DFT results

When MgCdTe2 in R3m is calculated with DFT-LDA, the mean electron mass is 0.10 m_e.
When TiSi₃O₈ in P2/m ((001) biaxial strain, ε = +1.5%) is calculated with GW (G0W0 from PBE), the calculated smallest direct gap is 3.327 eV.